DFT results

At the hybrid DFT (HSE06) level, BaSnScNbO6 in R3m shows a theoretical minimum direct band gap of 3.320 eV.
At the DFT (r2SCAN) level, Zn2GaAl in Pmma shows a volume of 15.4 A^3/atom.
According to hybrid DFT (HSE06), In2GaAlSe4 in I-4 has a theoretical band-gap energy of 1.96 eV.
At the SOGGA11 level, InSbSeTe2 in R-3m (ordered R-3m structure with 33% unlike-atom pairs) (remark: doubtful: it includes the strain energy of another functional's geometry) shows a formation energy per atom of -0.21 eV per atom.
According to DFT (LDA), 4Hb-TaS2 has an average DOS within approximately ±0.4 eV of the Fermi level of 0.505 states/eV per atom.
At the DFT (r2SCAN) level, Na5CuO2Te in P4/mmm (+1.2% shear, axes [100] and [001]) (remark: doubtful: the cell may not be fully relaxed) shows an electron effective mass m* of 0.62 m_0.
At the DFT-PBEsol level, SrNbAsO2 in P4/mmm shows a theoretical band-gap energy of 0.00 eV.
At the PET-OMat-S (machine-learned potential) level, TiNb3Co7Pt in R3m shows a volume of 13.1 A^3/atom.
According to hybrid DFT (HSE06), VSe in P63/mmc (-2.4% equibiaxial strain in (10-10)) (remark: not the ground state) has a maximum atom-resolved spin moment of 2.713 Bohr magnetons.
At the EAM (force field) level, PtCo4Pd in P3m1 shows a volume of 12.5 A^3/atom.
At the DFT (r2SCAN) level, Mg2GeO4 in I-42d shows an elastic modulus C33 of 150.0 GPa, an elastic modulus C44 of 66.38 GPa and a ν_VRH of 0.326.
At the hybrid DFT (HSE06) level, Co2Ni3Pt5Cu6 in P1 (ordered P1 structure with 62% unlike-atom pairs) (remark: doubtful: it includes the strain energy of another functional's geometry) shows a formation energy per atom of -0.18 eV per atom.
According to DFT (r2SCAN), TaTi5Co2 in P-4m2 has a lowest Γ-point phonon frequency excluding acoustic modes (imaginary reported as negative) of 97.76 cm-1.
According to LAK, Ta2TiSi3C6 in P3m1 (remark: doubtful: it includes the strain energy of another functional's geometry) has a formation energy per atom of -0.08 eV per atom.
At the PET-OMat-S (machine-learned potential) level, TiAl7 in Fm-3m (+1% equibiaxial strain in (001)) shows a volume of 16.4 A^3/atom.
According to hybrid DFT (HSE06), In4NPAs2 in P3m1 (remark: doubtful: it includes the strain energy of another functional's geometry) has a formation energy per atom of -0.08 eV per atom.